DFT results

GGA-PBEsol gives In2MoTi3 (P4/mmm) a bulk modulus of 126 GPa.

HSE gives AgLiPd2Zr2 (Amm2) a bulk modulus of 116 GPa.

MACE-MPA-0 (machine-learned potential) predicts that Ni2V (Cmcm) has a bulk modulus of 196 GPa.

PET-OMat-S (machine-learned potential) gives W2IrRh (Pmm2) a bulk modulus of 294 GPa.

MACE-MPA-0 (machine-learned potential) gives Ge11C (P3m1) a bulk modulus of 69 GPa.

GGA-PBEsol predicts that BaSrPdSi (R3m) has a bulk modulus of 20 GPa.

GGA-PBEsol predicts that TiMo2Sn (Ama2) has a bulk modulus of 198 GPa.

GGA-PBEsol predicts that SrMgPCl (P3m1) has a bulk modulus of 45 GPa.

PET-OMat-S (machine-learned potential) gives Al4GaP4Sb (R3m) a bulk modulus of 70 GPa.

PET-OMAD-S (machine-learned potential) predicts that GaW3 (Pm-3n) has a bulk modulus of 252 GPa.

HSE gives InAl3Cd2O8 (R-3m) a bulk modulus of 177 GPa.

MACE-MPA-0 (machine-learned potential) gives Cu9Au2Al (P-3m1) a bulk modulus of 133 GPa.

SevenNet-0 (machine-learned potential) predicts that BiTl2YSe4 (P2/m) has a bulk modulus of 35 GPa.

GGA-PBEsol predicts that Lu4Pd3PtP4 (Fmm2) has a bulk modulus of 133 GPa.

Stillinger-Weber (force field) predicts that Zn3CdSe2Te2 (R3m) has a bulk modulus of 66 GPa.

GGA-PBEsol predicts that Zn2SO (Pm) has a bulk modulus of 104 GPa.